Simulation summary

crystal	case	theory	remark	result
c-boron nitride	defect pair of a missing B atom and B-site C, charge +1, spin 3/2, about Cs symmetry, nucleus: B with 4 N at 1.53 to 1.58 Å, 1.53 Å from the atom with the most spin, mean of 4 alike	HSE06	in a test radical the isotropic part was over 25% off the all-electron value	boron-11 hyperfine tensor eigenvalue closest to zero -4.23 MHz; middle ¹¹B hyperfine tensor eigenvalue (ordered by magnitude) -7.09 MHz; ¹¹B hyperfine tensor eigenvalue of largest magnitude -7.79 MHz; core-polarization contribution to the ¹¹B isotropic hyperfine coupling constant 0.57 MHz
bismuth in place of an nickel atom in amorphous Ni55W45	mean value over the sites sampled	PBEsol on r²SCAN geometries	not checked against measurements; a learned potential made the glass; only 1 site gave a value; sites were chosen for an easy hop of the host's atom	solute–vacancy binding energy for an adjacent Ni vacancy (positive = attraction) -0.19 eV
OH-terminated α-cristobalite SiO2(101) with 4.9 single Si-OH groups per nm²	band of the C-H stretch of CH bonded to two C and Hf (5 modes per cell) at the reacting site after the step O-Hf(C5H5)(NMe2)(OH)* + H2O → O-Hf(C5H5)(OH)2* + HNMe2 (earlier: HfCp(NMe2)3 binds at O-H and loses NMe2 as HNMe2, then H2O replaces the grafted group's NMe2 with OH, releasing HNMe2), supercell cross-section 1.6 nm²	rev-vdW-DF2	such values missed their lab check in r2SCAN+rVV10; the product may have lower forms	mean harmonic wavenumber weighted by IR intensity 3132 1/cm
IrCl(CO)3* + B* → Ir(CO)3* + BCl* on Ir(111) predosed to 21.3 B per nm²	cell cross-section 1.03 nm^2	optB88-vdW//rev-vdW-DF2	the same calculation in rev-vdW-DF2 missed its lab check on clean surfaces' barriers; the surface itself rearranges; an adsorbed state may be short-lived; the search may have missed a lower arrangement of the layer	activation energy relative to the separately adsorbed reactants 0.85 eV
the gas-phase protolysis Ru(acac)2(CO)2 + HCl → Ru(acac)Cl(CO)2 + Hacac	Hacac: acetylacetone (enol), acac: acetylacetonate	transition-state theory with Eckart tunneling on ωB97M-V//ωB97X-D3(BJ) (ωB97X-V for some structures)	this method missed its lab check on rates	log10 k_HPL at 100 °C (k in cm³/molecule/s) -23.4; log10 k_HPL at 200 °C (k in cm³/molecule/s) -21.3; log10 k_HPL at 300 °C (k in cm³/molecule/s) -19.9; log10 k_HPL at 400 °C (k in cm³/molecule/s) -18.9
B atom inserted into amorphous Ru72B28	largest interstitial voids as initial sites, relaxed, arithmetic mean over sites	RPBE on r²SCAN geometries	the same calculation in r2SCAN missed its lab check; a learned potential made the glass; single hops understate the barrier to diffusion	lowest single-hop migration barrier 0.98 eV
MoO2F2(a) → MoOF2(a) + O(a) on the Mo(110) surface with a preadsorbed oxygen density of 10.7 atoms/nm²	cell cross-section 1.12 nm^2	harmonic transition-state theory on r²SCAN+rVV10//rev-vdW-DF2	the same calculation in rev-vdW-DF2 missed its lab check on clean surfaces' barriers; the layer rearranges into a higher form than its reference, and a lower one may exist; the layer has a lower arrangement that the search missed; the barrier may be far too high, as the path may not begin at the reactant's lowest pose	lg(k_fwd/s⁻¹) at 200 °C 2.7; lg(k_fwd/s⁻¹) at 300 °C 4.4; lg(k_fwd/s⁻¹) at 400 °C 5.7
interstitial H near the interface of HfO2 on GaAs(110)	1.9 Å into the GaAs from interface 2, the lower (110) face of GaAs against HfO2, bonded to 1 As + 1 Ga at charge +1, bonded to 1 Ga at charge -1, Fermi level at the VBM of GaAs, against H2 molecules	HSE06	one site in one model; its depth differs with its charge; not checked against measurements	E_f (q = +1) 0.80 eV